Computed values

Crystal & System & Method & Remark & Reaction energy of the ligand's uptake [eV] \\
\hline
(01-12) surface of α-AlF3 at its hexacoordinate site & reaction AlBr* + F* + HBr(g) → AlBr2* + HF(g) at a top Al atom (originally bonded to 6 F), 1.92 nm² cell & rev-vdW-DF2//r2SCAN+rVV10 & not checked against measurements; a state may be metastable & 0.90 \\